According to PBE0-D3(BJ)//ωB97X-D3(BJ), vapor-phase Fe(O2CH) splitting into one iron atom and O2CH (remark: not checked against measurements; a ground state's spin is unsure) has a bond dissociation energy at 0 K of 3.75 eV.

At the r2SCAN + transition-state theory with r2SCAN vibrations level, hexagonal Al5W (#182) (0.2 at.% Al-rich) (remark: this method missed its lab check on diffusion in compounds; a lower path may exist) shows an Arrhenius activation energy of the c-axis mass-transport diffusion coefficient of W (not the tracer coefficient) at 300 °C of 5.24 eV, a log10 of the mass-transport (non-tracer) diffusion coefficient of W along the c axis in cm²/s at 100 °C of -72.8, a log10 of the mass-transport (non-tracer) diffusion coefficient of W along the c axis in cm²/s at 300 °C of -48.1, a log10 of the mass-transport (non-tracer) diffusion coefficient of W along the c axis in cm²/s at 400 °C of -41.3, a D0 of W for net transport (not tracer), ∥ c of 0.008 cm²/s and a c-axis diffusion activation volume of W for net transport, not tracer diffusion of 0.99 atomic volumes.

At the transition-state theory on ωB97M-V//r2SCAN+rVV10 level, the reaction GeH4(g) + H* → GeH3* + H2(g) (exchange with a surface group; the molecule's Ge atom gives one of its own H atoms to the leaving group, and takes the surface's) at a surface Ge atom on H-covered Ge(001)-2×1 (2.56 nm² cell) (remark: not checked against measurements; a lower path may exist) shows a decadic logarithm of the rate per available site in 1/s, from the gas phase over the barrier, at 1 Torr and 300 °C of -12.6, a decadic logarithm of the rate per available site in 1/s, from the gas phase over the barrier, at 1 Torr and 400 °C of -10.0, a decadic logarithm of the rate per available site in 1/s, from the gas phase over the barrier, at 1 Torr and 500 °C of -8.0, a log10(k/s⁻¹) from the adsorbed state at 300 °C of -5.5, a log10(k/s⁻¹) from the adsorbed state at 400 °C of -2.7 and a log10(k/s⁻¹) from the adsorbed state at 500 °C of -0.5.

At the DFT-r2SCAN level, compositionally disordered face-centered cubic Cu0.75Ni0.25 (remark: this method probably overstates the magnetism) shows a mean QTAIM (Bader) charge of Ni of -0.06 e and a mean QTAIM (Bader) charge of Cu of 0.02 e.

According to ωB97M-V/SMD//B3LYP-D4, the process Si(NH2)2(OSiH3)(NHSiH3) + H2O → SiH3(NH2) + Si(OH)(NH2)2(OSiH3) in the aqueous phase (undissociated solutes at 1 mol L⁻¹ in pure water, no explicit solvent molecules) (remark: checked against only a few measurements) has a change in Gibbs energy on reaction at 25 °C of -36.8 kJ mol⁻¹ and a reaction energy (electronic, no ZPE or thermal corrections) of -23.6 kJ mol⁻¹.

At the HSE06 (relaxed in HSE06) level, chlorine substituting for oxygen in amorphous indium gallium zinc oxide (In:Ga:Zn = 5:1:3) (O site originally coordinated by Ga (1.79 Å), Zn (1.88 Å) and In (2.10 Å)) (remark: a learned potential made the glass; not checked against measurements; one site in one model) shows an energy of reaction of ½Cl2 with the oxygen vacancy of charge 0 to give a filled site of charge +1 (Fermi level at the bottom of the conduction band, negative if energetically favourable) of -1.22 eV and an energy of reaction of ½Cl2 with the oxygen vacancy of charge +2 to give a filled site of charge +1 (Fermi level at the bottom of the conduction band, negative if energetically favourable) of -0.67 eV.

At the r2SCAN+rVV10 level, the reaction Si-N + CH3OH → Si-OCH3 + H-N of one molecule with one Si-N bond in hydrogenated amorphous silicon nitride (SiN:H) with 20% H (modelled as Si44N62H26) (at one 1.76 Å bond picked as typical, with the attacked Si bonded to 4 N, and the leaving N to 1 H and 2 Si at angles of 103° and 121° to the bond) (remark: the glass is a bond-switching model; the attacked bond doesn't fully break) shows a ΔZPE‡ relative to the separated gas molecule and glass host of 0.04 eV and a ZPE correction to the reaction energy (from the gas-phase molecule and pristine glass) of 0.19 eV.

At the rev-vdW-DF2 level, monolayer H-MoTe2 on a polar monolayer of CuInP2S6 (√3×√3 on 1×1 cells, rotated by 30°, the polar layer strained to fit, the polar layer's dipole away from H-MoTe2, which lies on its side without the Cu) (remark: not checked against measurements) shows a valence-band maximum (VBM) vs. vacuum above the slab of -5.097 eV and a CBM energy referenced to the top-surface vacuum level of -4.691 eV.

At the one-shot HSE06 on r2SCAN+rVV10 orbitals and geometries level, a free-standing (100) film of 6 cation layers cut from monoclinic (P21/c) ZrO2 (with 4 H2O taken up on each face per 28 Å² cell) (remark: not checked against measurements; some molecules are loosely bound and turn easily; sensitive to the arrangement of H; the k-mesh can miss a band edge) shows an IE (higher-E_vac face) of 8.50 eV, an ionization energy of the surface with the lower vacuum level of 8.41 eV, an electron affinity (EA) at the higher-vacuum-level face of 3.02 eV, a depth of the conduction band minimum below the lower of the two surface vacuum levels of 2.93 eV and a theoretical energy gap (counting any surface states) of 5.48 eV.

According to HSE06 + transition-state theory with r2SCAN prefactors, amorphous indium gallium zinc oxide (In:Ga:Zn = 2:3:1 in atomic ratio) with interstitial hydrogen (174-atom cell, configuration 2) (remark: a learned potential made the glass; the activation energy is too high, to judge by measurements) has an Arrhenius activation energy of the defect diffusivity (q = +1, 100–400 °C) of 1.48 eV and a log₁₀(D₀ / cm² s⁻¹) for charge state +1, 100–400 °C of -1.5.

At the r2SCAN+rVV10 level, a surface Co atom (bonded to 7 Si, and to C of the adsorbate; 0.6 Å below the adsorbate-free surface's top heavy atom) beside intact adsorbed COS on clean CoSi2(111) surface with Si–Co–Si trilayer termination (adsorbate coverage of 0.91 per nm²) (remark: at best metastable, as a reacted form is lower) shows a shortest Co–Si bond of 2.29 Å, a max. Co-Si bond distance of 2.37 Å and a distance from surface Co to the bonded C atom of the adsorbate of 1.86 Å.

At the ωB97M-V//ωB97X-D3(BJ) level, gaseous V(NEtMe)2 (name: bis(ethylmethylamido)vanadium) shows a weight of V-centered 3d orbitals in the vertical-ionization hole orbital of 96 % and an RMS radius of the orbital vacated by vertical ionization of 1.0 Å.

At the r2SCAN+rVV10 level, the band of the symmetric N-C stretch of CH3 bonded to N (mixed with the rock of CH3 bonded to N; 2 modes per cell) at the reacting site after the step N-H* + SiMe2(NMe2)2 → N-SiMe(NMe2)2* + CH4 on β-Si3N4(0001) with 6.0 NH2/nm² and 6.0 NH/nm² (in-plane cell area of 1.5 nm²) (remark: such values missed their lab check in r2SCAN+rVV10; the product may have lower forms) shows a harmonic vibrational frequency of the band's lowest mode of 992 cm⁻¹, a maximum harmonic wavenumber among the band's modes of 1007 cm⁻¹, a harmonic infrared absorption frequency for surface-normal polarisation of 1007 cm⁻¹ and an IR frequency in the harmonic approximation, with the E-field along the surface of 995 cm⁻¹.

At the LAK on r2SCAN geometries level, an O atom (bonded to 4 In; 2.92 Å from the defect) at interstitial H (charge -1; as H on metal; nearest metals Zn at 1.7 Å, In at 1.8 Å, Zn at 2.5 Å, In at 2.8 Å and Zn at 3.3 Å) in amorphous In-Zn oxide (In:Zn = 1:1) (remark: such values missed their lab check; a learned potential made the glass; usually not the lowest form at this charge) shows a ¹⁷O NMR quadrupolar coupling parameter C_Q of 1.84 MHz.

According to HSE06 on r2SCAN+rVV10 geometries, layered hexagonal AlN doped with 16.7 cat% Lu, held flat (lattice-matched in plane to wurtzite (0001), biaxially strained by 0%, one SQS supercell (Al40Lu8N48)) (remark: not checked against measurements) has a highest occupied level with respect to that of the wurtzite film, using the anions for alignment of 1.46 eV and a conduction band offset (this phase's CBM minus the wurtzite film's, aligned on the anions) of -0.11 eV.

According to r2SCAN+rVV10//rev-vdW-DF2, Ta(NH)F5* dissociation to Ta(NH)F4* + F* over ε-TaN(10-11) with N termination (remark: this method puts whole depositions too far uphill) has a reaction energy with each species adsorbed separately of -1.12 eV.